Calculated properties

1. orthorhombic Ti4NbIr3 (Pmmm, #47): r2SCAN meta-GGA Vzz(Nb) -7.19 ×10²¹ V/m², Nb-site field-gradient asymmetry parameter 0.29, Nb NQCC (absolute value) 55.6 MHz, highest Nb NQR frequency 9.20 MHz
2. cubic V6SnP (Pm-3, #200): r2SCAN meta-GGA Vzz(V) -0.83 ×10²¹ V/m², V-site field-gradient asymmetry parameter 0.92, V NQCC (absolute value) 1.04 MHz, highest V NQR frequency 0.203 MHz, Vzz(Sn) 0.00 ×10²¹ V/m², Vzz(P) 0.00 ×10²¹ V/m²
3. tetragonal AgHg2GaSe4 (I-42m, #121): r²SCAN+rVV10 Vzz(Ag) 5.83 ×10²¹ V/m², Ag-site field-gradient asymmetry parameter 0.00, Vzz(Ga) 0.49 ×10²¹ V/m², Ga-site field-gradient asymmetry parameter 0.00, Ga NQCC (absolute value) 2.01 MHz, highest Ga NQR frequency 1.00 MHz
4. γ-palladium dichloride (P2_1/c, #14): r²SCAN+rVV10 Vzz(Cl) -19.9 ×10²¹ V/m², Cl-site field-gradient asymmetry parameter 0.62, Cl NQCC (absolute value) 39.2 MHz, highest Cl NQR frequency 20.8 MHz